DFT results

- Hf4ZrC4 in C2/m: r2SCAN logarithmic average phonon frequency ω_log in r2SCAN 33.2 meV, λ⟨ω²⟩ (r2SCAN) 598 meV²
- AgInTeS in I212121: HSE06 computed energy band gap 1.1 eV